First-principles data

Crystal, Case, Method, Remark, Log10 of the uptake rate on TiN(100) over that on Si3N4 (250 °C), Log10 of the uptake rate on TiN(100) over that on Si3N4 (350 °C)
bare TiN(100) surface relative to an amorphous Si3N4 surface with NH2 and NH densities of 4.3 and 4.3 nm⁻², "initial uptake of (2,4-dimethylpentadienyl)(ethylcyclopentadienyl)ruthenium after the inhibitor pyridine (100 Pa; a full layer wherever it stays), precursor partial pressure 10 Pa", transition-state theory on rev-vdW-DF2//r²SCAN+rVV10 (no better than guessing on published processes), "this method missed its lab check on sticking probabilities; first steps on ideal surfaces, not a film's selectivity; one patch of a glass that a learned potential made; the slab has a lower form; this approach missed its lab check on selectivity; uptake on Si3N4 may be too low; uptake on TiN(100) may be too low", -58.8, -50.3